First-principles data

formula	system	theory	remark	log10 of the rate per vacant site in s⁻¹ for barrier crossing from the gas phase, 1 Torr and 25 °C	log10 of the rate per vacant site in s⁻¹ for barrier crossing from the gas phase, 1 Torr and 250 °C	log10 of the rate per vacant site in s⁻¹ for barrier crossing from the gas phase, 1 Torr and 600 °C	base-10 logarithm of the forward rate constant in s⁻¹ at 25 °C, with the adsorbed state as the initial state	base-10 logarithm of the forward rate constant in s⁻¹ at 250 °C, with the adsorbed state as the initial state	base-10 logarithm of the forward rate constant in s⁻¹ at 600 °C, with the adsorbed state as the initial state
OH-terminated a-SiO2, 4.1 OH/nm²	etch step (*O)2SiF(OH) + HCl(g) → (*O)2SiClF + H2O(g) (HCl replacing OH), reactant-state bonds at one Si centre: r(Si–F) = 1.59 Å, r(Si–O) = 1.59/1.61/1.63 Å, cell area = 1.45 nm²	transition-state theory on ωB97M-V//r2SCAN+rVV10	r2SCAN+rVV10 missed its lab check on barriers; one patch of a glass that a learned potential made; one site of one small amorphous model; the reference surface relaxed to a lower form; the surface is metastable, as it has a lower form	-7.7	-3.5	-1.3	-2.7	3.3	6.5
(111) surface of silicon with one H atop every top-layer Si atom	etch step (*Si)Si(OH)3 + HF(g) → *SiH + SiF(OH)3(g) (HF breaking the last Si-Si back bond; once the site has reacted with 2 H2O), 1.15 nm² supercell	transition-state theory on rev-vdW-DF2//r2SCAN+rVV10	r2SCAN+rVV10 missed its lab check on barriers	-14.8	-7.5	-3.5	-12.5	-1.9	3.8